First-principles data

Calculations on the Pd$_{i}$ defect in zinc blende ZnS with DFT-HSE06 yield a distance from the Pd atom to its nearest neighbour, S (charge +2) of 2.46 Å, a distance from the Pd atom to its nearest neighbour, Zn (charge +1) of 2.55 Å and a distance from the Pd atom to its nearest neighbour, S (charge 0) of 2.39 Å.